{"formula": "amorphous InGaZnO4 with 6.9 OH per nm²", "case": "surface Ga atom (bonded to 4 O, and to O of the adsorbate; 2.6 Å below the adsorbate-free surface's top heavy atom) beside intact adsorbed H2O, coverage 0.86 per nm²", "xc": "PBEsol ΔSCF on r²SCAN+rVV10 geometries", "remark": "its lab check passed, but had no case like this; one small patch, and a learned potential made the glass; the surface is metastable, as it has a lower form", "ΔE_B(Ga 2p3/2) relative to the substrate line [eV]": 0.50}
{"formula": "cubic Cu", "sg": "Fm-3m", "case": "substitutional platinum impurity", "xc": "r²SCAN + defect scattering theory", "remark": "spin-orbit coupling would change it", "dilute-limit defect resistivity per at.% [μΩ cm per at.%]": 1.60}
{"formula": "amorphous In-Ga-Zn-O (In:Ga:Zn = 1:3:6)", "case": "O atom (bonded to 1 Ga and 3 Zn; to 1 In, 1 Ga and 2 Zn without the defect; 3.60 Å from the defect) at interstitial H (charge -1; as a hydroxyl; nearest metals Zn at 2.4 Å, Zn at 2.5 Å, Zn at 2.6 Å, Ga at 2.6 Å and Zn at 3.0 Å)", "xc": "LAK on r²SCAN geometries", "remark": "such values missed their lab check; a learned potential made the glass; metals trap two of the electrons, and in HSE06 such forms are almost never as stable as charge +1; includes a lasting rearrangement of the glass", "¹⁷O quadrupole coupling constant (C_Q) [MHz]": 1.27}
{"formula": "orthorhombic strontium palladium phosphide Sr2Pd3P3", "sg": "Immm", "case": "crystal structure from r²SCAN, cell edges a, b, c in order of increasing length", "xc": "LAK + Boltzmann transport with a constant relaxation time", "remark": "the same calculation in r2SCAN missed its lab check on Hall coefficients for a constant mean free path; a component's sign depends on the scattering that is assumed; so anisotropic that a polycrystal's value can lie far from the mean", "normal Hall coefficient at 295 K (low field along a, negative for n-type conduction) [×10⁻¹⁰ m³/C]": -3.03, "low-field ordinary Hall constant at 295 K for a field applied along the b direction (positive if hole-like) [×10⁻¹⁰ m³/C]": 6.44, "initial slope dρ_H/dB of the ordinary Hall resistivity at 295 K for B ∥ c (negative if electron-like) [×10⁻¹⁰ m³/C]": 0.593, "ordinary Hall effect (OHE) coefficient averaged over orientations at 295 K (weak field, negative for electrons) [×10⁻¹⁰ m³/C]": 1.34}
{"formula": "alpha-Al2O3", "sg": "R-3c", "case": "vacancy of O next to interstitial H, charge 0, spin 1/2, about C1 symmetry, nucleus: O with 4 Al at 1.85 to 1.96 Å, 1.87 Å from the atom with the most spin", "xc": "HSE06", "remark": "this charge is never the stable one", "¹⁷O principal hyperfine coupling constant (smallest in magnitude) [MHz]": -38.8, "¹⁷O principal hyperfine coupling constant (middle by magnitude) [MHz]": -38.9, "¹⁷O principal hyperfine coupling constant (largest in magnitude) [MHz]": -50.0, "core-polarisation term of the isotropic ¹⁷O HFCC [MHz]": 2.09}
{"formula": "β-Si3N4(0001) surface with 6.0 NH2/nm² and 6.0 NH/nm²", "case": "reaction N-InMe2* + NH3 + NH3 → N-InMe(NH2)* + CH4 + NH3 (co-reactant's ligand exchange; following N-H* + InMe3 → N-InMe2* + CH4; the grafted In is bonded to one N and two NH2 of the surface), 1.50 nm² slab cell", "xc": "transition-state theory on ωB97M-V//r²SCAN+rVV10", "remark": "r2SCAN+rVV10 missed its lab check on barriers", "lg(k/s⁻¹), adsorbed state → TS, at 100 °C": -5.4, "lg(k/s⁻¹), adsorbed state → TS, at 200 °C": -1.5, "lg(k/s⁻¹), adsorbed state → TS, at 300 °C": 1.0, "lg(k/s⁻¹), adsorbed state → TS, at 400 °C": 2.8}
{"formula": "a 2-atom Pd cluster on Ru(0001)", "case": "lowest form found, unreacted with the surface", "xc": "RPBE", "remark": "the same calculation in r2SCAN+rVV10 missed its lab check; this method wrongly makes the bulk metal magnetic", "energy per atom relative to the bulk metal [eV]": -0.05}
{"formula": "clean W(100) surface", "case": "one impact of a neutral 8 eV He atom, normal incidence, impact parameters 1.36 Å to top-layer W and 1.23 Å to W at depth 1.5 Å, slab at 0 K, depth measured from the topmost host atom, positive inward", "xc": "r²SCAN molecular dynamics", "remark": "one trajectory, not a mean", "projectile–nearest-atom separation at 25.4 fs [Å]": 1.45, "projectile–nearest-atom separation at 31 fs [Å]": 1.43, "projectile–nearest-atom separation at 38.9 fs [Å]": 1.91, "projectile–nearest-atom separation at 46.7 fs [Å]": 2.13, "projectile–nearest-atom separation at 50.3 fs [Å]": 2.52, "projectile–nearest-atom separation at 57.5 fs [Å]": 3.55}